Simulation summary

Compound & Space group & Functional & Remark & Formation energy [eV/atom] \\
\hline
HfNb$_{2}$N & P4/nmm, #129 & PET-OMat-S (machine-learned potential) & - & -0.9 \\
MgCuP & P6$_{3}$mc, #186 & PET-MAD-S 1.6+D3(BJ) (machine-learned potential) & - & -0.5 \\
MgScTiS4 & Imma & vdW-DF2 & doubtful: it includes the strain energy of another functional's geometry & -1.8 \\
Sr$_{2}$Ca$_{2}$Mg & I4/mmm, #139 & HSE06 & doubtful: it includes the strain energy of another functional's geometry & 0.0 \\
Zn2GeSi2O8 & C2/m & LDA & doubtful: it includes the strain energy of another functional's geometry & -2.4 \\
NbPtPd4 & Cmmm & r2SCAN-L & doubtful: it includes the strain energy of another functional's geometry & -0.4 \\
Pb$_{4}$CdTe$_{5}$ & C2/m, #12 & MACE-MPA-0 (machine-learned potential) & - & -0.4 \\
TaPtAl & F$\bar{4}$3m, #216 & r2SCAN & - & -0.8 \\
Ta$_{5}$Mo$_{4}$Pt & P4/mmm, #123 & r2SCAN & - & -0.3 \\
AlB5N6 & C2 & HSE06 & - & -1.1 \\
ScPtSn & P-62m & HSE06 & doubtful: it includes the strain energy of another functional's geometry & -1.2 \\
YbNi$_{4}$P$_{2}$ & P4$_{2}$/mnm, #136 & HSE06 & doubtful: it includes the strain energy of another functional's geometry & -0.7 \\